Calculated properties

- CaTiF6 (Fm-3m): LDA wavenumber of the lowest-lying optical phonon at the Brillouin zone centre (negative if imaginary) -26.79 cm^-1
- CrGa2S4 (P-3m1), under biaxial strain of +1.5% in the (0001) plane, other dimensions fixed: rVV10 wavenumber of the lowest-lying optical phonon at the Brillouin zone centre (negative if imaginary) 26.19 cm^-1